1. MoPt (No. 51), +1% uniaxial strain along [100], other dimensions held: HSE06 density of states within about 0.2 eV of the Fermi level 0.410 states/eV per atom, mean Fermi velocity 5.695 10⁵ m/s, energy relative to the unstrained cell 2.949 meV/atom, uniaxial stress, positive in tension 6.110 GPa
2. CaGa2Se2Te2 (No. 66), +3.6% biaxial strain in the (001) plane: AM05 computed smallest direct gap 1.063 eV
3. RuIrO4 (No. 65): rSCAN density of states within about 0.2 eV of the Fermi level 0.439 states/eV per atom
4. Mn4CoPtNi4 (No. 83): PBEsol (remark: not the ground state) density of states within about 0.2 eV of the Fermi level 0.989 states/eV per atom, spin polarisation near the Fermi level 31.09 %, largest spin moment on one atom 3.020 μB, orbital moment of the most magnetic element 0.033 μB, shear modulus (Hill average) 92.08 GPa, Young's modulus (Hill average) 235.9 GPa